First-principles data

amorphous indium gallium oxide with an atomic In:Ga ratio of 1:5, O atom (neighbours Ga at 1.88 Å (which has 4 O), Ga at 1.93 Å (5 O), Ga at 1.95 Å (5 O); 2.73 Å from the defect) at an O vacancy holding two H (charge 0; as two H on metals; the missing O was bonded to 1 In and 2 Ga; nearest metals Ga at 1.6 Å, Ga at 2.1 Å, In at 2.4 Å, Ga at 3.2 Å and Ga at 3.6 Å); LAK on r2SCAN geometries (remark: such values missed their lab check; a learned potential made the glass); quadrupole coupling C_Q of ¹⁷O: 4.28 MHz; field-gradient asymmetry η: 0.12
Ta(110) with a terrace F coverage of 7.3 nm⁻², etch step *TaF2 + *F → TaF3(g) (the Ta is an adatom, and takes F from the terrace), A = 1.23 nm² per surface cell; rev-vdW-DF2//r2SCAN+rVV10 (remark: not checked against measurements; a structure isn't fully relaxed); reaction energy (to the separated products): 3.65 eV; desorption energy of the gaseous product: 2.93 eV; desorption energy of the gaseous product (from its lowest adsorbed form found): 3.16 eV
hydroxylated α-Al₂O₃(0001), with 15.3 bridging OH per nm², reaction O-H* + SiMe(NMe2)3 → O-SiMe(NMe2)2* + HNMe2 (first ligand exchange), lateral cell size 1.37 nm²; r2SCAN+rVV10 (remark: not checked against measurements); adsorption energy before reaction (negative if bound): -0.84 eV; reaction energy (from the separated reactants to the separated products): -0.71 eV; reaction energy (from the separated reactants to the separated products, at the best site found): -0.89 eV; reaction energy (from the separated reactants to the adsorbed products, before desorption): -1.25 eV; desorption energy of the gaseous product: 0.53 eV
a-SiO₂ surface, OH coverage 4.1 nm⁻², etch step (*O)3Si(OH) + HF(g) + NH3(g) → (*O)2SiF(OH) + *OH + NH3(g) (HF breaking the Si-O back bond, with NH3 as the proton's relay), site with one Si atom initially bonded to four O atoms (1.59, 1.61, 1.64, 1.65 Å), 1.45 nm² surface cell; transition-state theory on ωB97M-V//r2SCAN+rVV10 (remark: r2SCAN+rVV10 missed its lab check on barriers; one patch of a glass that a learned potential made; one site of one small amorphous model; the surface is metastable, as it has a lower form); log10 of the rate constant of crossing the barrier in s⁻¹ (from the adsorbed state, 25 °C): -0.7; log10 of the rate constant of crossing the barrier in s⁻¹ (from the adsorbed state, 250 °C): 4.9; log10 of the rate constant of crossing the barrier in s⁻¹ (from the adsorbed state, 600 °C): 7.9
initially clean Al(111) with 4.8 F atoms added per nm², recoil ejection of F from the surface, outermost F atom with 1 F-Al bond to the surface, 8.143 eV recoil along the outward surface normal, 0.83 nm² cell, 0 K, single trajectory; r2SCAN molecular dynamics; rise of the F (at 6.19 fs): 0.53 Å; rise of the F (at 13.65 fs): 1.06 Å; rise of the F (at 21.34 fs): 1.50 Å; rise of the F (at 32.72 fs): 2.04 Å; rise of the F (at 46.11 fs): 2.57 Å; rise of the F (at 58.33 fs): 3.02 Å
a-SiOCN containing 11 at.% H (Si₄₀O₄₀N₁₈C₁₀H₁₄ cell), reaction Si-N + CH3OH → Si-OCH3 + H-N of one molecule with one Si-N bond, for one 1.75 Å bond chosen to give a low-energy product, with 2 O plus 2 N around the Si under attack and 3 Si around the leaving N, at 125° and 126° to the bond; rev-vdW-DF2 on r2SCAN+rVV10 geometries (remark: barely checked against measurements; the glass is a bond-switching model; probably about 0.2 eV too low, to judge by coupled cluster on molecules); transition-state energy (relative to the free gas and the empty glass): 0.83 eV; activation barrier (from the molecule's lowest state beside the bond): 1.59 eV
WSi₂ (tungsten disilicide) [I4/mmm, no. 139], unsupported (110) film with a thickness of 2.95 nm, made, at 300 K, for charge transport in the [1-10] direction in a slab of 13 atomic planes; PBEsol on rescaled r2SCAN geometries (remark: not checked against measurements); ballistic conductance per width: 10.5 G₀/nm; ballistic conductance per cross-sectional area: 0.277 ×10¹⁵ S/m²; ratio to the bulk's ballistic conductance per area: 2.01; ratio to the bulk's conductivity (at the same constant relaxation time): 1.10
adsorbed SiH₂Cl₂ on iPr-amd-precovered (1.3 nm⁻²) Ni/Si-terminated NiSi(111), 1.54 nm² cell, iPr-amd: N,N'-diisopropylacetamidinate; r2SCAN+rVV10//rev-vdW-DF2 (remark: the same calculation in rev-vdW-DF2 missed its lab check on clean surfaces); adsorption energy (negative if bound): -0.55 eV
Si₀.₅Ge₀.₅(100) with each Si–Ge dimer capped by OH at Si and H at Ge, alternating sides along the row, etch step (*GeH)(*Si)2Si(OH) + HCl(g) → (*GeH)(*Si)2SiCl + H2O(g) (HCl replacing OH), reactant geometry at Si: r(Si–O) = 1.66, r(Si–Si) = 2.35 and 2.36, r(Si–Ge) = 2.47 Å, scissile bond 1.66 Å, A_cell = 1.22 nm²; transition-state theory on RPBE//r2SCAN+rVV10 (remark: r2SCAN+rVV10 missed its lab check on barriers; one random arrangement of the alloy); log10 of the rate of crossing the barrier in s⁻¹ (from the gas at 1 Torr, per free site, 25 °C): -12.9; log10 of the rate of crossing the barrier in s⁻¹ (from the gas at 1 Torr, per free site, 250 °C): -6.4; log10 of the rate of crossing the barrier in s⁻¹ (from the gas at 1 Torr, per free site, 600 °C): -2.8
amorphous gallium zinc oxide with an atomic Ga:Zn ratio of 2:1, Ga atom (bonded to 4 O; 3.90 Å from the defect) at interstitial H (charge -1; as H on metal; nearest metals Ga at 1.6 Å, Zn at 2.1 Å, Zn at 2.8 Å, Ga at 2.9 Å and Zn at 3.5 Å); DFT-r2SCAN (remark: such values missed their lab check; a learned potential made the glass; usually not the lowest form at this charge; includes a lasting rearrangement of the glass); quadrupole coupling C_Q of ⁷¹Ga: 33.3 MHz; field-gradient asymmetry η: 0.32
Si–O bond-breaking reaction of HF with the titanium silicate cluster Si(OH)₃-OTi(OH)₃ in water, associative pathway, 3 additional explicit waters, etchant concentration 1 mol/L; ωB97M-V/C-PCM//B3LYP-D4 (remark: this method missed its lab check; the change with temperature is unreliable; the metal has fewer neighbors than in many solids, so may react far more easily than its film; the metal may hold too few waters; forms with a further bridge, which can be much lower, were left out); log10 of the Eyring rate per bond in s⁻¹ (80 °C, 1 mol/L of etchant): 7.5
the reaction AlH3(N(CH3)3)* → AlH2(N(CH3)3)* + H* on Al-terminated RuAl(100) precovered with 7.4 CO per nm², 1.07 nm² cell; harmonic transition-state theory on optB88-vdW//rev-vdW-DF2 (remark: the same calculation in rev-vdW-DF2 missed its lab check on clean surfaces' barriers; may be too fast, as any rise to the separated fragments isn't counted); log10 of the forward rate constant in s⁻¹ (200 °C): 1.6; log10 of the forward rate constant in s⁻¹ (300 °C): 3.7; log10 of the forward rate constant in s⁻¹ (400 °C): 5.2; log10 of the reaction probability per collision from the gas (300 °C, if the layer doesn't block it): 0.0
aminated monoclinic HfO2(001), with 3.8 bridging NH2 and 3.8 bridging OH per nm², surface N atom (bonded to 2 H and Hf, and to Hf of the adsorbate; donating an H bond to O; 0.6 Å above the adsorbate-free surface's top heavy atom) beside reacted Hf(NMe2)4 (turned into C8H25HfN4 (with H from the slab, on N and O)), coverage 0.95 per nm²; PBEsol ΔSCF on r2SCAN+rVV10 geometries (remark: its lab check passed, but had no case like this; the surface is metastable, as it has a lower form; other products may be lower); core-level N 1s binding energy (from the vacuum level of the adsorbate-free surface, calibrated to one measured line): 402.09 eV
Ir [Fm-3m], randomly placed Ge atoms on Ir sites, 2.9 per 100 lattice sites; DFT-PBEsol; density: 22.2 g/cm³; volume change from the perfect crystal with as many sites (uncertain by 0.5 points or more): 0.1 %
GaN(10-10) with NH₂ and H coadsorbed one per site on all first-layer Ga and N atoms respectively, band of the antisymmetric deformation of CH3 bonded to Si (6 modes per cell) at the reacting site after the step N-H* + SiMe3(NMe2) → N-SiMe3* + HNMe2, A_cell = 1.0 nm²; DFT-PBEsol (remark: another conformer than in r2SCAN+rVV10; the product may have lower forms); harmonic wavenumber (intensity-weighted mean): 1387 cm-1
unpassivated β-Si₃N₄ (0001) surface, etch step F2(g) → 2 F (each on 1 Si) (F2 breaking its F-F bond), 1.50 nm² slab model; r2SCAN+rVV10 (remark: the surface is metastable, as it has a lower form; charges from the smooth valence density); total Bader charge of the atoms that came from the gas (with the products adsorbed): -1.68 e